DFT results

We ran PBEsol on InGaAlSb3 (indium gallium aluminum antimonide) [No. 44] and found that its formation enthalpy is -0.1 eV per atom.

When Co2GeNi2Si3 [No. 6] (ε_biax = +2.4% in the (001) plane, all other strains zero) is calculated with PBEsol, the density of electronic states g(E) within roughly 0.2 eV on either side of the Fermi level is 0.406 states/eV per atom.